AgMgGaSe3 (space group Cm) by r2SCAN+rVV10 -> volume 25.1 Å³/atom